DFT results

According to PBEsol, the band of the bend of OH bonded to Ga and In (the higher in wavenumber of 2 such; one mode per cell) at the reacting site after the step O-Si(SiCl3)Cl2* + H2O → O-Si(SiCl3)Cl(OH)* + HCl (earlier: Si2Cl6 binds at O-H and loses Cl as HCl; SiCl3 = trichlorosilyl) on a-InGaZnO4 terminated by OH at an areal density of 6.9 nm⁻² (computational cell 1.2 nm² in area) (remark: not checked against measurements; one small patch, and a learned potential made the glass; another conformer than in r2SCAN+rVV10; the product may have lower forms; rough, from few k-points) has an infrared band strength per cell, summed over the two in-plane axes of 120 km/mol. According to HSE06 ΔSCF on r2SCAN+rVV10 geometries, a Zn atom (in C2H5Zn; bonded to C, and to 2 O of the surface) of the adsorbed product of the step O-H* + ZnEt2 → O-ZnEt* + C2H6 on Ge(100)-(2×1) slab with one OH at the same end of every dimer in a row and one H at the opposite end (adsorption density 0.78 nm⁻²) (remark: not checked against measurements; the product may have lower forms) has a core-level Zn 2p3/2 binding-energy shift relative to Zn bonded to 2 C in gaseous ZnEt2 of -1.75 eV.